Computed values

According to r²SCAN, Ba3CaAg2 in C2/m has a site moments (Ca) of 0.03 μB.
At the r²SCAN level, Ba3Cu9Zn2 in Immm, No. 71 shows a volume of 20 Å³ per atom.